DFT results

Formula	System	Method	Remark	Closest approach of the molecule's P to any surface O atom [Å]	Closest approach of the molecule's Cl to any surface H atom [Å]	Closest approach of the molecule's P to any surface H atom [Å]	Relative lengthening of the molecule's most elongated P-Cl bond upon adsorption [%]	sum of the Bader net atomic charges over the adsorbed molecule [e]
amorphous Al2O3 film surface with an areal OH density of 7.2/nm²	PCl3 adsorbed, supercell area of 1.11 nm²	r2SCAN+rVV10	includes a surface proton's move; one patch of a glass that a learned potential made; the slab has a lower form	2.01	2.12	2.51	17	-0.10